Computed values

Calculations on In2ZnN (Cmcm, No. 63) (-3% uniaxial strain along [100]) with N12 yield a DOS within ~0.2 eV of EF of 0.225 states/eV per atom.